Relaxed structures from a DFT study of the aqueous equilibrium [Hg(C3H4N2)(H2O)5]²⁺ + C3H4N2 ⇌ [Hg(C3H4N2)2(H2O)3]²⁺ + 2 H2O; ligand, in any protonation state: imidazole

They can include metastable forms and fragments. Learned potentials proposed many of the starting structures.

A dissolved species (6 C, 12 H, 1 Hg, 4 N and 2 O atoms, charge +2, singlet), relaxed in B3LYP-D4 in a continuum of water:
25
pbc="F F F"
Hg 0.461 -0.039 -0.11
C 2.038 0.746 3.737
C 2.186 0.509 2.397
N 0.919 0.342 1.858
C 0.027 0.475 2.843
N 0.682 0.719 3.984
H 2.766 0.928 4.522
H 3.084 0.447 1.79
H -1.053 0.399 2.746
C 0.645 -0.717 -4.281
C 1.235 -0.484 -3.069
N 0.227 -0.387 -2.122
C -0.944 -0.557 -2.743
N -0.713 -0.757 -4.045
H 1.065 -0.856 -5.273
H 2.284 -0.38 -2.807
H -1.927 -0.539 -2.278
O -1.994 1.136 0.115
O -1.668 -1.635 0.532
H 0.236 0.86 4.891
H -1.437 -0.914 -4.747
H -2.039 1.85 0.77
H -2.331 1.524 -0.708
H -1.598 -1.883 1.466
H -2.152 -0.786 0.535

A dissolved species (6 C, 10 H, 1 Hg, 4 N and 1 O atoms, charge +2, singlet), relaxed in B3LYP-D4 in a continuum of water:
22
pbc="F F F"
Hg 0.193 -0.148 -0.064
C -2.121 -2.708 -2.494
C -0.942 -2.336 -1.909
N -1.186 -1.189 -1.166
C -2.478 -0.875 -1.298
N -3.058 -1.779 -2.095
H -2.37 -3.538 -3.148
H 0.043 -2.791 -1.961
H -2.983 -0.028 -0.839
C 3.736 1.247 1.757
C 3.059 0.397 0.927
N 1.719 0.756 0.962
C 1.587 1.796 1.791
N 2.793 2.106 2.28
H 4.789 1.315 2.017
H 3.42 -0.428 0.319
H 0.659 2.308 2.032
O -1.554 1.594 0.896
H -1.925 2.098 0.153
H 2.974 2.864 2.939
H -4.043 -1.772 -2.359
H -2.313 1.11 1.259

A dissolved species (6 C, 8 H, 1 Hg and 4 N atoms, charge +2, singlet), relaxed in B3LYP-D4 in a continuum of water:
19
pbc="F F F"
Hg 0.006 -0.006 -0.005
C -3.631 -1.218 -1.728
C -2.794 -0.261 -1.226
N -1.622 -0.896 -0.836
C -1.747 -2.203 -1.095
N -2.952 -2.414 -1.633
H -4.635 -1.154 -2.137
H -2.935 0.81 -1.114
H -1.001 -2.971 -0.905
C 3.034 1.744 2.325
C 1.833 1.106 2.19
N 1.626 0.892 0.834
C 2.674 1.387 0.166
N 3.533 1.904 1.049
H 3.57 2.093 3.204
H 1.114 0.79 2.941
H 2.814 1.376 -0.913
H -3.304 -3.326 -1.926
H 4.418 2.348 0.806

A dissolved species (6 C, 12 H, 1 Hg, 4 N and 2 O atoms, charge +2, singlet), relaxed in B3LYP-D4 in a continuum of water:
25
pbc="F F F"
Hg -0.248 -0.178 0.065
C 0.583 -0.539 4.203
C -0.084 0.018 3.147
N 0.368 -0.597 1.99
C 1.284 -1.505 2.335
N 1.428 -1.486 3.666
H 0.53 -0.349 5.271
H -0.839 0.799 3.126
H 1.83 -2.157 1.657
C -1.456 -0.142 -3.995
C -0.764 -0.678 -2.943
N -1.025 0.101 -1.827
C -1.854 1.082 -2.19
N -2.126 0.953 -3.495
H -1.529 -0.44 -5.037
H -0.111 -1.544 -2.901
H -2.249 1.863 -1.545
O 2.19 -0.553 -0.912
O -0.304 2.431 0.559
H 2.117 -0.785 -1.851
H 0.358 2.643 1.236
H 2.068 -2.083 4.191
H -2.736 1.575 -4.026
H -0.008 2.91 -0.231
H 2.578 -1.339 -0.495

A dissolved species with 12 outer waters (6 C, 36 H, 1 Hg, 4 N and 14 O atoms, charge +2, singlet), relaxed in B3LYP-D4 in a continuum of water:
61
pbc="F F F"
Hg 1.435 -0.077 -0.561
C 3.208 1.884 2.755
C 2.976 1.759 1.41
N 2.184 0.637 1.225
C 1.947 0.101 2.425
N 2.553 0.836 3.363
H 3.773 2.62 3.32
H 3.307 2.376 0.58
H 1.356 -0.788 2.618
C 0.969 -1.118 -4.644
C 1.685 -0.577 -3.608
N 0.955 -0.771 -2.447
C -0.173 -1.409 -2.776
N -0.185 -1.631 -4.094
H 1.182 -1.182 -5.707
H 2.648 -0.074 -3.607
H -0.961 -1.702 -2.088
O -0.192 2.018 -0.922
O -0.6 -1.347 0.469
H 2.5 0.62 4.379
H -0.964 -2.109 -4.601
H -0.981 1.662 -0.453
H -0.41 1.886 -1.876
H -0.562 -1.591 1.421
H -1.313 -0.674 0.393
O 1.909 -3.484 3.381
H 1.038 -3.03 3.266
H 2.451 -3.176 2.639
O -1.011 1.794 -3.554
H -0.443 1.412 -4.24
H -1.078 2.766 -3.751
O -0.515 -2.195 3.126
H -1.262 -2.786 3.305
H -0.563 -1.483 3.82
O -0.542 -0.242 5.005
H -0.714 0.617 4.592
H 0.368 -0.164 5.382
O 2.059 -0.116 5.927
H 2.427 -1.042 5.945
H 2.27 0.281 6.785
O 2.931 -2.66 5.784
H 2.602 -2.971 4.901
H 3.896 -2.744 5.739
O -2.42 -2.801 -5.243
H -2.395 -3.768 -5.31
H -3.005 -2.607 -4.465
O -3.24 0.571 -2.578
H -2.458 0.993 -3.017
H -4 1.125 -2.816
O -3.883 -2.062 -3.063
H -3.622 -1.126 -2.887
H -3.615 -2.551 -2.27
O -1.11 4.493 -3.77
H -2.004 4.86 -3.848
H -0.828 4.688 -2.841
O -2.425 0.689 0.029
H -2.845 0.645 -0.866
H -3.109 1.004 0.638
O -0.189 4.757 -1.186
H -0.809 5.17 -0.566
H -0.202 3.793 -0.965

A dissolved species with 12 outer waters (6 C, 34 H, 1 Hg, 4 N and 13 O atoms, charge +2, singlet), relaxed in B3LYP-D4 in a continuum of water:
58
pbc="F F F"
Hg 2.844 -0.483 0.488
C 0.771 -2.767 -2.42
C 1.932 -2.291 -1.87
N 1.592 -1.567 -0.739
C 0.263 -1.604 -0.615
N -0.255 -2.324 -1.614
H 0.593 -3.376 -3.302
H 2.963 -2.411 -2.191
H -0.315 -1.116 0.161
C 6.189 0.897 2.703
C 5.56 -0.043 1.93
N 4.299 0.443 1.624
C 4.172 1.644 2.197
N 5.3 1.939 2.853
H 7.178 0.912 3.151
H 5.906 -1.01 1.578
H 3.296 2.285 2.144
O 1.023 0.233 2.221
H 0.659 1.053 1.82
H 5.469 2.816 3.389
H -1.28 -2.48 -1.744
H 0.244 -0.362 2.338
O 5.826 4.283 4.293
H 5.402 5.077 3.93
H 5.524 4.245 5.215
O -2.997 -2.473 -1.706
H -3.512 -3.313 -1.669
H -3.437 -1.892 -2.375
O -5.185 0.608 0.453
H -5.981 0.077 0.301
H -4.974 1.015 -0.42
O -4.171 1.588 -1.932
H -3.232 1.64 -1.613
H -4.374 2.453 -2.319
O 0.119 2.457 0.831
H -0.627 2.147 0.252
H -0.138 3.325 1.176
O -4.445 -4.826 -1.596
H -4.714 -5.058 -0.693
H -3.939 -5.595 -1.902
O 2.168 1.77 -0.811
H 2.868 2.429 -0.935
H 1.514 2.178 -0.19
O -1.683 1.355 -0.867
H -1.968 0.527 -0.406
H -1.025 1.091 -1.555
O -4.095 -0.698 -3.478
H -4.186 0.149 -2.979
H -4.993 -0.917 -3.771
O -2.797 -0.793 0.457
H -3.685 -0.374 0.555
H -2.907 -1.47 -0.254
O -1.195 -1.402 2.586
H -1.651 -1.189 3.414
H -1.848 -1.202 1.87
O 0.319 1.009 -2.731
H 1.071 1.252 -2.143
H 0.547 0.136 -3.085

A dissolved species with 12 outer waters (6 C, 38 H, 1 Hg, 4 N and 15 O atoms, charge +2, singlet), relaxed in B3LYP-D4 in a continuum of water:
64
pbc="F F F"
Hg 0.289 -1.442 0.796
C 3.756 0.942 1.41
C 2.695 0.211 1.88
N 2.059 -0.357 0.789
C 2.718 0.019 -0.308
N 3.745 0.801 0.04
H 4.503 1.538 1.927
H 2.345 0.055 2.896
H 2.472 -0.258 -1.328
C -3.133 -3.834 0.003
C -1.966 -3.228 -0.384
N -1.429 -2.604 0.728
C -2.25 -2.826 1.758
N -3.285 -3.566 1.346
H -3.855 -4.424 -0.555
H -1.482 -3.19 -1.355
H -2.11 -2.462 2.773
O 0.892 -2.52 3.292
O -1.046 0.53 1.928
O -0.171 -0.61 -1.782
H 4.375 1.23 -0.659
H -4.072 -3.882 1.949
H 0.318 -1.868 3.766
H 1.799 -2.234 3.476
H -1.914 0.527 1.453
H -0.562 1.349 1.669
H 0.019 0.351 -1.638
H 0.473 -0.872 -2.476
O 4.779 1.61 -2.426
H 3.891 1.825 -2.804
H 5.39 2.276 -2.772
O 2.203 1.859 -3.356
H 2.021 2.465 -4.089
H 1.502 2.037 -2.675
O 0.248 2.076 -1.499
H -0.66 2.371 -1.753
H 0.374 2.336 -0.555
O -0.407 5.171 1.784
H -0.485 5.335 2.737
H 0.158 5.89 1.459
O -2.808 -0.151 -1.991
H -1.865 -0.463 -2.02
H -3.315 -0.749 -2.56
O -5.432 -4.449 2.922
H -5.885 -3.739 3.404
H -5.17 -5.082 3.61
O 1.878 -0.859 -3.682
H 1.635 -1.122 -4.582
H 1.973 0.126 -3.709
O 0.501 2.677 1.161
H 1.39 2.557 1.529
H 0.22 3.592 1.415
O -2.368 2.571 -2.202
H -2.496 2.908 -3.101
H -2.634 1.622 -2.24
O -3.433 0.269 0.646
H -3.265 0.092 -0.312
H -4 1.054 0.66
O 4.658 -1.166 -3.08
H 3.704 -1.171 -3.306
H 4.834 -0.226 -2.869
O -0.854 -0.687 4.339
H -0.949 -0.148 3.513
H -0.514 -0.077 5.01
